{"compound": "reactant-side complex (gas-phase protolysis, Zr(NH2)2F2 + NH3 → Zr(NH2)3F + HF)", "system": "singlet state", "method": "ωB97X-D3(BJ)", "zirconium–fluorine distance for the bond that the reaction cleaves [Å]": 1.95, "Mayer bond index of the Zr-F bond that the reaction cleaves": 0.84, "hydrogen–nitrogen distance for the bond that the reaction cleaves [Å]": 1.02, "Mayer bond index of the H-N bond that the reaction cleaves": 0.97, "Zr-N bond distance (bond that forms during the reaction) [Å]": 2.48, "Mayer bond index of the Zr-N bond that the reaction creates": 0.26}